First-principles data

Calculations on V3Co4Ga [P4/mmm] with r²SCAN yield an occupation n_3d per V atom of 3.9, an occupied V 3d band centre relative to E_F of -2.11 eV, an occupation n_3d per Co atom of 7.8, an occupied Co 3d band centre relative to E_F of -2.43 eV, an occupation n_4s per Ga atom of 1.2 and an occupied Ga 4s band centre relative to E_F of -7.85 eV.

With r²SCAN, we obtain for YPtZn [P-62m] an occupation n_4d per Y atom of 2.2, an occupied Y 4d band centre relative to E_F of -2.82 eV, an occupation n_5d per Pt atom of 9.1, an occupied Pt 5d band centre relative to E_F of -3.59 eV, an occupation n_3d per Zn atom of 10 and an occupied Zn 3d band centre relative to E_F of -7.32 eV.

Calculations on TlCdPS4 [P21/m] with r²SCAN+rVV10 yield an occupation n_6s per Tl atom of 1.9, a DOS-weighted average of E − E_VBM over occupied Tl 6s states of -3.93 eV, an occupation n_6p per Tl atom of 0.9, an occupation n_4d per Cd atom of 10, a DOS-weighted average of E − E_VBM over occupied Cd 4d states of -7.83 eV and an occupation n_3p per P atom of 2.8.

With r²SCAN, we obtain for Sc4PdCu2Zn [R-3m] an occupation n_3d per Zn atom of 9.9 and an occupied Zn 3d band centre relative to E_F of -7.30 eV.

Calculations on C12H6F2N2O4Zn [Fdd2] with r²SCAN+rVV10 yield an occupation n_3d per Zn atom of 10, a DOS-weighted average of E − E_VBM over occupied Zn 3d states of -4.19 eV, an occupation n_2p per C atom of 2.5, a DOS-weighted average of E − E_VBM over occupied C 2p states of -5.41 eV, an occupation n_2p per O atom of 4.7 and a DOS-weighted average of E − E_VBM over occupied O 2p states of -2.79 eV.

Calculations on Cu2AgAu8 [Cmmm] with r²SCAN yield an occupation n_3d per Cu atom of 9.8, an occupied Cu 3d band centre relative to E_F of -2.51 eV, an occupation n_4d per Ag atom of 9.9, an occupied Ag 4d band centre relative to E_F of -4.53 eV, an occupation n_5d per Au atom of 9.8 and an occupied Au 5d band centre relative to E_F of -4.21 eV.

With r²SCAN, we obtain for Ir2MoGa [P4/mmm] an occupation n_4p per Ga atom of 2.3 and an occupied Ga 4p band centre relative to E_F of -5.39 eV.

Calculations on Sr3Al3Ge2 [Cmcm] with r²SCAN yield an occupation n_3p per Al atom of 2.5, an occupied Al 3p band centre relative to E_F of -2.51 eV, an occupation n_4s per Ge atom of 1.4, an occupied Ge 4s band centre relative to E_F of -9.09 eV, an occupation n_4p per Ge atom of 3.5 and an occupied Ge 4p band centre relative to E_F of -2.77 eV.

With r²SCAN, we obtain for Ti2NiPt [Pmmn] an occupation n_3d per Ti atom of 2.9, an occupied Ti 3d band centre relative to E_F of -2.20 eV, an occupation n_3d per Ni atom of 8.8, an occupied Ni 3d band centre relative to E_F of -2.35 eV, an occupation n_5d per Pt atom of 8.9 and an occupied Pt 5d band centre relative to E_F of -4.56 eV.

With r²SCAN, we obtain for Ca5AgSn4 [P4/mmm] an occupation n_4d per Ag atom of 9.9, an occupied Ag 4d band centre relative to E_F of -5.11 eV, an occupation n_5s per Sn atom of 1.7, an occupied Sn 5s band centre relative to E_F of -7.14 eV, an occupation n_5p per Sn atom of 3.5 and an occupied Sn 5p band centre relative to E_F of -2.00 eV.

With r²SCAN+rVV10, we obtain for TlScSnCl6 [P312] an occupation n_6s per Tl atom of 2.0, a DOS-weighted average of E − E_VBM over occupied Tl 6s states of -3.30 eV, an occupation n_6p per Tl atom of 0.7, an occupation n_3d per Sc atom of 1.5, an occupation n_5s per Sn atom of 2.0 and a DOS-weighted average of E − E_VBM over occupied Sn 5s states of -4.29 eV.

With r²SCAN, we obtain for KCa2NpO6 [R3] an occupation n_2p per O atom of 4.8 and a DOS-weighted average of E − E_VBM over occupied O 2p states of -1.66 eV.

With r²SCAN, we obtain for AgVO3 (silver metavanadate) [Cmcm] an occupation n_4d per Ag atom of 9.8, a DOS-weighted average of E − E_VBM over occupied Ag 4d states of -1.39 eV, an occupation n_3d per V atom of 2.9, a DOS-weighted average of E − E_VBM over occupied V 3d states of -4.39 eV, an occupation n_2p per O atom of 4.8 and a DOS-weighted average of E − E_VBM over occupied O 2p states of -3.55 eV.

Calculations on Mn3B7O13Cl [F-43c] with r²SCAN+U yield an occupation n_3d per Mn atom of 5.1, a DOS-weighted average of E − E_VBM over occupied Mn 3d states of -2.58 eV, an occupation n_2p per B atom of 1.1, a DOS-weighted average of E − E_VBM over occupied B 2p states of -6.92 eV, an occupation n_2p per O atom of 5.0 and a DOS-weighted average of E − E_VBM over occupied O 2p states of -4.70 eV.

With r²SCAN+U, we obtain for manganochromite (manganese chromite) an occupation n_3d per Mn atom of 5.2, a DOS-weighted average of E − E_VBM over occupied Mn 3d states of -2.21 eV, an occupation n_3d per Cr atom of 4.1, a DOS-weighted average of E − E_VBM over occupied Cr 3d states of -2.23 eV, an occupation n_2p per O atom of 5.1 and a DOS-weighted average of E − E_VBM over occupied O 2p states of -3.83 eV.

With r²SCAN+rVV10, we obtain for BaCuSb2 [P4/nmm] an occupation n_5p per Ba atom of 6.0, an occupied Ba 5p band centre relative to E_F of -13.34 eV, an occupation n_3d per Cu atom of 9.8, an occupied Cu 3d band centre relative to E_F of -3.10 eV, an occupation n_5s per Sb atom of 1.8 and an occupied Sb 5s band centre relative to E_F of -9.02 eV.